First-principles data

When Cl on O's site in LaAuO [P4/nmm] is calculated with DD-RSH-CAM (remark: The perfect crystal gains by a distortion that a defect or a carrier set off in another calculation, so it is probably unstable at 0 K, and these numbers are for the undistorted form), the (+/0) CTL above the VBM is 0.36 eV and the (+/0) CTL below the CBM is 0.00 eV.
When substitutional Cl on the S site in LaPS₄ [I4₁/acd] (32g site at (0.1, 0.11, 0.0)) is calculated with HSE06 hybrid DFT (remark: further charges may be stable), the (+/-) CTL above the VBM is 2.03 eV and the (+/-) CTL below the CBM is 1.50 eV.